Computed values

orthorhombic Li2PbI4 (space group Imma) was studied in LDA (remark: doubtful: it includes the strain energy of another functional's geometry), where its ΔEf equals -1.20 eV atom⁻¹.